Computed values

crystal, space group, system, functional, remark, result
B2 CoAl, Pm-3m, "Si-on-Al substitution, 1 in 16", rev-vdW-DF2, -, density of states N(E) averaged over approximately E_F ± 0.4 eV 0.562 states/eV per atom
ScTiVIr2, I-4m2, -, LDA, -, density of states N(E) averaged over approximately E_F ± 0.4 eV 0.798 states/eV per atom
Li8NbO6, R-3, "N-on-O substitution, 8.33% N", HSE06, "doubtful: the cells may differ in a second way, such as a distortion that only some of them made, so their differences needn't come from the stated change", density of states N(E) averaged over approximately E_F ± 0.4 eV 0.090 states/eV per atom
Mg5Sb, Cmmm, "Li-on-Mg substitution (site 2 of 3), 1 in 30", HSE12s, -, density of states N(E) averaged over approximately E_F ± 0.4 eV 0.345 states/eV per atom
1T-NbS2, P-3m1, "Se-on-S substitution, 2.78% Se", r2SCAN+D3(BJ), -, density of states N(E) averaged over approximately E_F ± 0.4 eV 0.488 states/eV per atom
Ag5Al3, C2/m, -, mBEEF, -, density of states N(E) averaged over approximately E_F ± 0.4 eV 0.240 states/eV per atom
MnAgIn2Se4, I-42m, "Sb-on-Se substitution, 1 in 16", GGA-PBEsol, -, density of states N(E) averaged over approximately E_F ± 0.4 eV 0.297 states/eV per atom; spin polarization near the Fermi level -50.15 %; net spin magnetisation per cell 17.82 μB; largest on-site spin moment 4.001 μB
CoAl3, Cmcm, "neutral Al-on-Co antisite, 24-atom cell", MS1, -, density of states N(E) averaged over approximately E_F ± 0.4 eV 0.331 states/eV per atom
TiAlPt10P2, I4/mmm, -, HSE06, -, density of states N(E) averaged over approximately E_F ± 0.4 eV 0.297 states/eV per atom
ordered LaTa2Si1.5Ge0.5C, I4mm, -, optB86b-vdW, -, density of states N(E) averaged over approximately E_F ± 0.4 eV 0.537 states/eV per atom
delafossite PdCoO2, R-3m, "Nb substituting for Co, 25% Nb", BEEF-vdW, "doubtful: the average over energy may be far from the value at the Fermi level itself, and can even change the other way", density of states N(E) averaged over approximately E_F ± 0.4 eV 0.460 states/eV per atom
La2Pt5Zn5, Pmmm, "neutral La vacancy (next to 6 Pt and 12 Zn), 24-atom cell", HSE06, -, density of states N(E) averaged over approximately E_F ± 0.4 eV 0.331 states/eV per atom